Computed values

Within r2SCAN, tetragonal Ag₄TeSe [P4mm, No. 99] is found to have a hole mass (harmonic mean over directions) of 0.382 m_e. Cd2Zn4S3Te3 [P3m1] was studied in r2SCAN, where its hole mass (harmonic mean over directions) equals 0.326 m_e. Within mTASK, Cd2Zn2Se3Te [R3m] is found to have a hole mass (harmonic mean over directions) of 0.337 m_e. Within r²SCAN+D3(BJ), tetragonal ZnCs₂Cl₂Br₂ [I4/mmm, No. 139] is found to have a hole mass (harmonic mean over directions) of 2.040 m_e.